Calculated properties

Calculations on Cs7(CN)Br6 [P1, triclinic] with DFT (r2SCAN) yield a ρ_calc of 4.23 g/cc and a cohesive energy of 3.37 eV/atom.

With DFT (r2SCAN), we obtain for the Ti-Nb-Sn compound TiNbSn2 [Pmm2, orthorhombic] an energy relative to the most stable decomposition products of 26 meV per atom, a cohesive energy of 4.65 eV/atom and a density of states at the Fermi level of 0.38 per eV per atom.

With r2SCAN+rVV10, we obtain for the (3 1 0) surface of Na-In-Sn compound Na3In3Sn5 [P-43m, cubic] an electron work function of 3.6 eV.

Calculations on cobalt palladium thallium hydride (CoPd2TlH) [P4/mmm, tetragonal] (spin-unpolarized) with DFT (r2SCAN) yield a formation energy per atom of 0.1 eV/atom.

With DFT (r2SCAN), we obtain for the Sr-Ga-Sn compound SrGaSn5 [R3m, rhombohedral] a ρ_calc of 5.51 g/cc, an energy relative to the most stable decomposition products of 35 meV per atom and a density of states at the Fermi level of 0.11 per eV per atom.

With DFT (r2SCAN), we obtain for indium silicide (InSi) [P-3m1, trigonal] a formation energy per atom of 0.0 eV/atom.

Calculations on the Ba-Au compound Ba2Au [P4/mmm, tetragonal] with DFT (r2SCAN) yield a ρ_calc of 5.42 g/cc, a cohesive energy of 3.05 eV/atom and a density of states at the Fermi level of 0.562 per eV per atom.

With hybrid DFT (HSE06), we obtain for CaSc2O4 [Pnma] a formation energy per atom of -3.5 eV/atom.

Calculations on copper magnesium oxide (CuMg9O10) [C2/m, monoclinic] with a test of r2SCAN+U's magnetic order (no splitting calculated) (remark: not an altermagnet) yield a HSE06-calculated average altermagnetic (AM) splitting of opposite-spin bands of 0.000 eV.

Calculations on barium samarium oxide (Ba3Sm4O9) [R-3c, rhombohedral] with r2SCANh yield a formation energy per atom of -3.4 eV/atom.

Calculations on Cu2ZnO2 [P-3m1] with DFT (r2SCAN) (remark: the magnetic order is undecided) yield a max. atomic moment of 0.10 μ_B, a spontaneous magnetization of 0.07 T and a magnitude of the spin polarization at the Fermi level of 69 %.

Calculations on copper gold selenide (CuAuSe) [I41/a, tetragonal] with r2SCAN+rVV10 yield a volume per atom of 23 Å³ per atom.